| Crystal | Case | Theory | Remark | Axial ¹⁸¹Ta hyperfine coupling b (A∥ = a + 2b) [MHz] |
|---|---|---|---|---|
| beta-Si$_{3}$N$_{4}$ | Ta substituting for Si, charge 0, spin 1/2, about Cs symmetry, nucleus: Ta with 5 N at 1.94 to 2.73 Å, part of the defect and with the most spin | HSE06 | transition-metal guests' couplings missed their lab check; the orbital term is left out, and may be large; the isotropic part lacks core polarization; in a test radical the isotropic part was over 25% off the all-electron value | 61.8 |